compound; case; functional; remark; F trapping energy relative to the F interstitial 7.3 Å into 4H-SiC (positive = bound), EF at the gap center of 4H-SiC [eV]; binding energy (bound if positive) versus interstitial F at a depth of 7.3 Å in 4H-SiC, Fermi energy at the CBM of 4H-SiC [eV]
C_Si–F complex near the interface between SiO₂ and the polar faces of 4H-SiC; 0.8 Å from the SiO₂/4H-SiC(0001) Si-face interface (interface 1), on the 4H-SiC side; r2SCAN; "one site in one model; not checked against measurements"; 5.39; 3.86